First-principles data

AuCu4Ho [F-43m, No. 216] / r²SCAN / absorption of a small sphere in water (400 to 700 nm): 16 μm²/μm³ / absorption of a small sphere in water (700 to 1350 nm): 9.1 μm²/μm³
MnNb3(PO4)6 [P1] / r2SCAN+U / calculated least direct gap: 1.45 eV
Al3CuPd4La2 [P-4m2, No. 115] / r²SCAN / formation energy: -0.78 eV/atom
RhRu2 [Cm, No. 8] / r²SCAN / interband ε2 (3 eV): 31 / interband ε2 (5 eV): 7.1
Bi5Ca3 [I-4m2, No. 119] / r2SCAN+rVV10 / formation energy: -0.62 eV/atom
GaDy4SbS9 [Aea2, No. 41] / r²SCAN / distance to the next valence band: 0.00 eV
Ag2Ni15La2 [R-3m, No. 166] / r²SCAN / states at the Fermi level per eV per atom of its element (La 5d): 0.26 / states at the Fermi level per eV per atom of its element (La 4f): 0.048 / states at the Fermi level per eV per atom of its element (Ni 3d): 1.18 / states at the Fermi level per eV per atom of its element (Ag 4d): 0.10
Cu5CaSi2 [Immm, No. 71] / r²SCAN / field gradient Vzz (Ca): -1.30 ×10²¹ V/m² / field gradient's asymmetry (Ca): 0.82 / quadrupole coupling size (Ca): 1.28 MHz / highest NQR line (Ca): 0.255 MHz / field gradient Vzz (Si): -1.64 ×10²¹ V/m² / field gradient's asymmetry (Si): 0.87
Au2Cs2Se3 [C2/c, No. 15] / r2SCAN+rVV10 / nearest neighbours (Au–Se): 2.42 Å / nearest neighbours (Cs–Se): 3.61 Å
C11H14Cl3NO3 [P2_1, No. 4] / r2SCAN+rVV10 / distance to the next valence band: 0.00 eV
InSrSi [P6_3/mmc, No. 194] / r²SCAN / wavelength (dip in reflectance): 460 nm / reflectance (dip in reflectance): 43 %
AlPdTi2 [Cmmm, No. 65] / r²SCAN / mean Bader basin volume (Ti): 11.8 Å³ / mean Bader basin volume (Pd): 22.4 Å³ / mean Bader basin volume (Al): 17.2 Å³
ZnAuTa2 [P4mm, No. 99] / r²SCAN / plasma frequency: 5.68 eV / rms Fermi velocity: 6.03 ×10⁵ m/s / resistivity times mean free path: 9.96 ×10⁻¹⁶ Ω m² / lowest plasma frequency: 5.04 eV / highest plasma frequency: 5.97 eV / resistivity times mean free path along best axis: 8.52 ×10⁻¹⁶ Ω m²
CuBiS3 [Pnma, No. 62] / r²SCAN / elastic constant (C11): 58.5 GPa / elastic constant (C12): 6.8 GPa / elastic constant (C13): 17.5 GPa / elastic constant (C22): 132 GPa / elastic constant (C23): 41.4 GPa / elastic constant (C33): 88.5 GPa
Ga2CuIr4Fe [P4/mmm, No. 123] / r²SCAN / plasma frequency: 5.18 eV / rms Fermi velocity: 6.08 ×10⁵ m/s / resistivity times mean free path: 12.6 ×10⁻¹⁶ Ω m² / lowest plasma frequency: 4.95 eV / highest plasma frequency: 5.30 eV / resistivity times mean free path along best axis: 11.9 ×10⁻¹⁶ Ω m²
ordered Mg0.4Zn0.6 [Fdd2, No. 43] / r²SCAN / permittivity at 633 nm (ε1): -33 / permittivity at 633 nm (ε2): 17